Crystal; Case; Functional; Remark; Result
hydroxylated α-Al2O3(0001), with 15.3 bridging OH per nm²; "O atom (in C4H10AlO3; bonded to H, O and Al; donating an H bond to O) of the adsorbed product of the step O-AlEt2* + O3 → O-AlEt(CH2CH2-OOOH)* (earlier: AlEt3 monomer binds at O-H and loses Et as C2H6), coverage 0.73 per nm²"; PBEsol ΔSCF on r2SCAN+rVV10 geometries; "not checked against measurements; the product may have lower forms; less sure, as electrons probably drifted into a level that the hole pulls down"; core-level O 1s binding-energy shift (relative to O bonded to O in gaseous O3) -4.13 eV
bare monoclinic HfO2(001); O atom (bonded to C, and to Hf of the surface) of intact adsorbed Mo(CO)6, coverage 0.95 per nm²; r2SCAN ΔSCF on r2SCAN+rVV10 geometries; "not checked against measurements; the surface is metastable, as it has a lower form; a bond of the surface opens"; "core-level O 1s binding-energy shift (relative to O bonded to C in gaseous hexacarbonylmolybdenum) -1.25 eV; initial-state part of the O 1s shift (relative to O bonded to C in gaseous hexacarbonylmolybdenum) -0.01 eV; final-state (screening) part of the O 1s shift (relative to O bonded to C in gaseous hexacarbonylmolybdenum) -1.24 eV"
Ga-Zn-O in the amorphous phase (Ga:Zn at. ratio 2:1); O atom (of those within 4 Å) whose 1s level changes most at an O vacancy holding one H (charge +1); LAK ΔSCF on r2SCAN geometries; "not checked against measurements; a learned potential made the glass; without the cell's charged background, about 0.2 eV higher per unit of positive charge; some sites include a lasting rearrangement of the glass"; core-level O 1s binding-energy shift (relative to its element's mean in the defect-free film, mean over the 4 sites where it's bonded to 1 Ga and 2 Zn) -0.23 eV
amorphous In-Zn oxide (In:Zn = 1:3); "O atom (neighbours Zn at 1.91 Å (which has 3 O), In at 2.11 Å (6 O), Zn at 2.13 Å (4 O), Zn at 2.18 Å (4 O); 2.73 Å from the defect) at an O vacancy (charge +2; the missing O was bonded to 4 Zn; nearest metals Zn at 1.5 Å, Zn at 1.9 Å, Zn at 2.8 Å, Zn at 2.9 Å and Zn at 3.0 Å)"; HSE06 ΔSCF on r2SCAN geometries; "not checked against measurements; a learned potential made the glass; includes a lasting rearrangement of the glass; without the cell's charged background, about 0.2 eV higher per unit of positive charge"; core-level O 1s binding-energy shift (relative to its element's mean in the defect-free film) 0.52 eV
bare Pd(111) slab; "O atom (in C5MoO5; bonded to C; O-C 1.16 Å; one of 3 alike) of reacted Mo(CO)6 (split into C5MoO5 (on Pd) and CO (on Pd)), coverage 0.95 per nm²"; PBEsol ΔSCF on r2SCAN+rVV10 geometries; "not checked against measurements; other products may be lower"; core-level O 1s binding-energy shift (relative to O bonded to C in gaseous hexacarbonylmolybdenum, after adding the adsorbate-free surface's work function) -3.09 eV
In-Ga-O in the amorphous phase (In:Ga at. ratio 2:1); "O atom (of a hydroxyl; neighbours In at 2.12 Å (which has 6 O), Ga at 2.17 Å (6 O), In at 2.52 Å (4 O); H at 0.972 Å; 0.97 Å from the defect) at interstitial H (charge -1; as a hydroxyl; nearest metals In at 2.5 Å, Ga at 2.7 Å, In at 2.8 Å, In at 2.8 Å and Ga at 2.9 Å)"; HSE06 ΔSCF on r2SCAN geometries; "a learned potential made the glass; it may ionize in a larger cell; metals trap two of the electrons, and in HSE06 such forms are almost never as stable as charge +1; includes a lasting rearrangement of the glass; without the cell's charged background, about 0.2 eV higher per unit of positive charge"; core-level O 1s binding-energy shift (relative to its element's mean in the defect-free film) 1.19 eV
amorphous In-Ga-Zn oxide (In:Ga:Zn = 3:1:1); O atom (neighbours Ga at 1.85 Å (which has 4 O), In at 2.08 Å (6 O), In at 2.14 Å (5 O), In at 2.59 Å (5 O)), defect-free, quenched sample 8; HSE06 ΔSCF on r2SCAN geometries; "not checked against measurements; a learned potential made the glass"; core-level O 1s binding-energy shift (relative to its element's mean in the defect-free film) 0.69 eV
relaxed Si₀.₂₅Ge₀.₇₅(001) capped with SiO₂; "O atom (bonded to 2 Si at 1.60 to 1.66 Å with an angle of 134°; 3.4 Å from the defect's centre; 1.5 Å into the amorphous SiO2 from the interface) at a Ge dangling bond (backed by two Ge and one Si) (charge -1; 0.3 Å into the Si0.25Ge0.75 from the interface) in a stack"; HSE06 ΔSCF; "atoms' shifts narrowly missed their lab check; one small model of the interface; the alloy is an ordered stand-in"; core-level O 1s binding-energy shift (relative to the mean line inside the amorphous SiO2 without the defect) -1.52 eV
In-Zn-O in the amorphous phase (In:Zn at. ratio 2:1); O atom (of those within 4 Å) whose 1s level changes most at an O vacancy (charge 0); LAK ΔSCF on r2SCAN geometries; "not checked against measurements; a learned potential made the glass; some sites may ionize in a larger cell; some sites aren't minima in HSE06; some sites include a lasting rearrangement of the glass"; core-level O 1s binding-energy shift (relative to its element's mean in the defect-free film, mean over the 5 sites where it's bonded to 4 In) -0.09 eV
a-Al₂O₃-coated a-SiO₂; "O atom (bonded to 1 Si at 1.60 Å and 1 Al at 1.76 Å with an angle of 131°; 5.1 Å from the defect's centre; 0.5 Å into the amorphous Al2O3 from the interface) at an O vacancy (charge 0; 2.6 Å into the amorphous Al2O3 from the interface) in a stack"; HSE06 ΔSCF; "atoms' shifts narrowly missed their lab check; one small model of the interface"; core-level O 1s binding-energy shift (relative to the same atom without the defect) -0.07 eV
hydroxyl-covered hexagonal La₂O₃(0001) bearing 10.0 OH groups per square nanometer; "O atom (in CHO2; bonded to C, and to 2 La of the surface; accepting an H bond from O) of the adsorbed product of the step OH* + HCOOH → O2CH* + H2O, coverage 0.83 per nm²"; PBEsol ΔSCF on r2SCAN+rVV10 geometries; "its lab check passed, but had no case like this; one of several forms of this termination; the surface is metastable, as it has a lower form; the substrate's O line converged slowly; the product may have lower forms; a little less sure, as it converged slowly"; core-level O 1s binding-energy shift (relative to the substrate's own line) 3.57 eV
amorphous In-Ga-Zn-O (In:Ga:Zn = 10:1:1); "O atom (neighbours Ga at 1.82 Å (which has 4 O), In at 2.08 Å (4 O), In at 2.17 Å (5 O); 2.42 Å from the defect) at an O vacancy (charge +2; the missing O was bonded to 3 In and 1 Ga; nearest metals Ga at 2.2 Å, In at 2.3 Å, In at 2.8 Å and Ga at 3.9 Å)"; LAK ΔSCF on r2SCAN geometries; "not checked against measurements; a learned potential made the glass; includes a lasting rearrangement of the glass; without the cell's charged background, about 0.2 eV higher per unit of positive charge"; core-level O 1s binding-energy shift (relative to its element's mean in the defect-free film) 0.65 eV